Computed values

| compound | system | theory | remark | ¹⁷O quadrupole coupling constant (C_Q) [MHz] |
|---|---|---|---|---|
| amorphous InGaZnO4 (cooled at 3 K/ps) | O atom (bonded to 1 In, 1 Ga and 1 Zn; 2.39 Å from the defect) at an O vacancy holding one H (charge -1; as H on metal; the missing O was bonded to 2 Ga and 2 Zn; nearest metals Zn at 1.3 Å, Zn at 1.6 Å, Ga at 2.3 Å, In at 2.8 Å and Ga at 3.2 Å) | HSE06 on r2SCAN geometries | such values missed their lab check; a learned potential made the glass; it may ionize in a larger cell; metals trap two of the electrons, and in HSE06 such forms are almost never as stable as charge +1 | -4.08 |